Sr4MgTe5 (space group I4/mmm) was studied in AM05 (remark: doubtful: it includes the strain energy of another functional's geometry), where its formation energy per atom equals -1.47 eV per atom.

Within PET-OMAD-S (machine-learned potential), Mo2AuC (space group R3m) (remark: without LO-TO splitting) is found to have a maximum zone-center phonon frequency (no LO-TO splitting) of 657 cm^-1.

Na2Ga2O2SSe (space group Pm) was studied in DFT (PBEsol), where its effective mass of electrons equals 0.25 m_0.

Within DFT (PBEsol), Li2Ta3Nb3O16 (space group C2) is found to have a bulk elastic modulus of 108 GPa.

Y2VIr3 (space group R-3m) was studied in DFT (PBEsol), where its formation energy per atom equals -0.79 eV per atom.

Within HSE12s, CrAlF6 (space group R-3) (remark: without LO-TO splitting) is found to have a maximum zone-center phonon frequency (no LO-TO splitting) of 711 cm^-1.

Within PET-MAD-S 1.6 (machine-learned potential), ScLaCuGa (space group F-43m) (remark: without LO-TO splitting) is found to have a maximum zone-center phonon frequency (no LO-TO splitting) of 148 cm^-1.

MgZn2S2Te (space group Imm2) (-2.4% uniaxial strain along [100], other dimensions held) was studied in DD-r²SCANH, where its calculated lowest direct bandgap equals 2.647 eV.

Pd4Ni (space group I4/mmm) was studied in MACE-MPA-0 (machine-learned potential) (remark: without LO-TO splitting), where its maximum zone-center phonon frequency (no LO-TO splitting) equals 220 cm^-1.

Within rMS-RPBEl, Cs2AuCdI (space group P4/nmm) (at 6 GPa) (remark: doubtful) is found to have a density of states N(E) averaged over approximately EF ± 0.2 eV of 0.232 states/eV per atom.

AlIn3P3Sb (space group Pm) (+1.2% uniaxial strain along [100]) was studied in r²SCAN+SOC, where its strain energy per atom equals 0.723 meV per atom and its uniaxial stress (tension positive) equals 0.743 GPa.

Ru5PtAl6 (space group C2/m) was studied in DFT (PBEsol) (remark: doubtful: it relaxed to a cell whose proportions differ from the given one's by over 8%), where its density of states N(E) averaged over approximately EF ± 0.4 eV equals 0.631 states/eV per atom, its GH equals 115.8 GPa, its E_VRH equals 295.5 GPa, its largest normal-mode wavenumber at the simulation cell's Brillouin-zone center equals 358.0 cm^-1, its formation energy referenced to the Pm-3m phases of RuAl and PtAl equals -66.06 meV per atom and its polycrystalline Poisson's ratio ν (Hill average) equals 0.276.

Within hybrid DFT (HSE06), wurtzite BAs is found to have a calculated bandgap energy of 1.76 eV. As measured, BAs (zincblende, F-43m) has a band gap of 1.82 eV.

WSCl4 (space group P-1) (at 1 GPa) was studied in DFT (LDA), where its calculated lowest direct bandgap equals 1.520 eV.

SrNiRuGe2 (space group I-4m2) (+3% biaxial strain in the (001) plane) was studied in hybrid DFT (HSE06), where its density of states N(E) averaged over approximately EF ± 0.2 eV equals 0.315 states/eV per atom, its strain energy per atom equals 18.70 meV per atom and its average in-plane stress (σxx + σyy)/2 (tensile > 0) equals 5.193 GPa.

BaIr2Ru (space group R3m) (on the lattice of BaIr2Ni) was studied in DFT (r2SCAN), where its mean NN distance equals 2.646 Å and its Ru-site bond length averaged over the 6 nearest neighbours equals 2.540 Å.